Task: estimate the DFT (PBEsol) result for NiMo$_3$Zr$_2$ (R$\bar{3}$m, rhombohedral).
Answer: DOS within ~0.2 eV of E$_F$ 1.079 states/eV per atom